formula; system; functional; remark; result
fluorinated wurtzite ZnO(10-10) slab, 11.9 F per nm²; "O atom (bonded to Ru; one of 3 alike) of intact adsorbed RuO4, adsorbate coverage of 0.75 per nm²"; r2SCAN+rVV10; the surface is metastable, as it has a lower form; "bond length d(O-Ru) 1.67 angstrom; height relative to the topmost heavy atom of the surface before adsorption 2.0 angstrom"
structurally distorted (100)-oriented cubic TaN with a bare surface; "O atom (bonded to Ru, and to Ta of the surface; one of 4 alike) of intact adsorbed RuO4, adsorbate coverage of 0.65 per nm²"; r2SCAN+rVV10; "the thin slab distorts; the surface is metastable, as it has a lower form; partly dissociated, with a bond stretched by over 18%; may be in another magnetic state; a bond of the surface opens"; "bond length d(O-Ru) 2.06 angstrom; bond length between adsorbate O and surface Ta 1.81 angstrom; height relative to the topmost heavy atom of the surface before adsorption 1.7 angstrom"